DFT results

regular Si-Si bond near the SiO2/Si0.5Ge0.5(001) interface with Si0.5Ge0.5 strained to Si, 1.5 Å into the Si0.5Ge0.5 from interface 1, at a site bonded to 1 Ge + 1 O + 2 Si
functional: TASK
remark: one site in one model; one charge is only metastable; the same calculation in HSE06 missed its lab check
Fermi level position above the Si0.5Ge0.5 VBM where the stable charge state changes between +2 and 0: -1.49 eV